DFT results

crystal	space group	case	functional	remark	surface energy γ [J m⁻²]
SnGeO4(001) slab	C2/m	t_film = 22.3 Å	r2SCAN+D3(BJ)	-	0.8
MoPd2(100) slab	Cmcm	t_film = 4.1 Å	DFT (LDA)	doubtful: it includes the strain energy of another functional's geometry	2.9
Hf4C3(10-11) slab	R-3m	t_film = 5.6 Å	DFT-r2SCAN	-	3.3
CsNa2H2F(010) slab	Immm	t_film = 9.2 Å	DFT-HSE06	-	0.2
HfZn8(100) slab	I4/mmm	t_film = 8.3 Å	r2SCAN+SOC	-	1.1
Cu2Al(10-10) slab	P-3m1	t_film = 7.1 Å	PET-MAD-S 1.6 (machine-learned potential)	doubtful: the cells may differ in a second way, such as a distortion that only some of them made, so their differences needn't come from the stated change	1.6
KPtF6(11-20) slab	R-3	t_film = 3.7 Å	DFT-r2SCAN	-	0.1
AgCu9(101) slab	P4/m	t_film = 12.2 Å	r2SCAN+D3(BJ)	doubtful: it includes the strain energy of another functional's geometry	2.3
HfNb2Mo(110) slab	P4/mmm	t_film = 9.1 Å	DFT-r2SCAN	-	2.1
Nb3Rh7(100) slab	C2/m	t_film = 13.7 Å	r2SCAN+D3(BJ)-ATM	-	2.7
CaMgAl	P-62m	(10-10) surface, 6.8 Å film	DFT-r2SCAN	-	0.9
CaRuRhC2(100) slab	I-4m2	t_film = 14.8 Å	DFT (LDA)	doubtful: it includes the strain energy of another functional's geometry	1.8
InAl2P2Sb(11-20) slab	P3m1	t_film = 6.1 Å	DFT-PBEsol	-	0.6
Sr2Ga3(001) slab	Cmcm	t_film = 4.3 Å	DFT (LDA)	doubtful: it includes the strain energy of another functional's geometry	0.9
TaIr5(100) slab	Cmmm	t_film = 7.7 Å	MS0	doubtful: it includes the strain energy of another functional's geometry	3.6
KAs(001) slab	P212121	t_film = 5.8 Å	WC	doubtful: it includes the strain energy of another functional's geometry	0.2
RbNdO2(11-20) slab	R-3m	t_film = 3.6 Å	DFT-PBEsol	-	0.6
NaTlO2(101) slab	I41/amd	t_film = 8.5 Å	WC	doubtful: it includes the strain energy of another functional's geometry	0.6
GaAl2N2P(11-20) slab	P3m1	t_film = 8.3 Å	DFT-r2SCAN	-	0.8
Ti3WRu4(11-20) slab	R-3m	t_film = 8.6 Å	DFT-PBEsol	-	2.5
WCr8(110) slab	I4/mmm	t_film = 6.1 Å	DFT-r2SCAN	-	3.7
TaRh2(010) slab	Cmmm	t_film = 6.0 Å	DFT (LDA)	doubtful: it includes the strain energy of another functional's geometry	3.1
La4YSe5	I4/mmm	(110) surface, 11.9 Å film	DFT-r2SCAN	-	0.5
Cd2ZnSe3(10-10) slab	P31m	t_film = 18.8 Å	PET-OMAD-S (machine-learned potential)	-	0.3
Ca5Pd4Ag(110) slab	P4/mmm	t_film = 5.0 Å	PET-OMAD-S (machine-learned potential)	-	0.6
BaCa(101) slab	P4/nmm	t_film = 8.3 Å	DFT (LDA)	doubtful: it includes the strain energy of another functional's geometry	0.6
Ti2CoNiSi2(010) slab	Pmc21	t_film = 20.7 Å	DFT-r2SCAN	-	2.8
SrTa2O6(11-20) slab	P-31m	t_film = 10.6 Å	r2SCAN+D3(BJ)-ATM	-	1.1
FeNb2O6	C2/m	(001) surface, 17.9 Å film	HISS	doubtful: it includes the strain energy of another functional's geometry	1.1
Ru4NiSi5(100) slab	C2/m	t_film = 5.9 Å	DFT-PBEsol	-	1.9
RuCuAl3(110) slab	I4mm	t_film = 8.8 Å	BLYP	doubtful: it includes the strain energy of another functional's geometry	0.6
K2Mg2Si2O7(10-10) slab	P-31m	t_film = 4.4 Å	r2SCAN+rVV10	-	1.1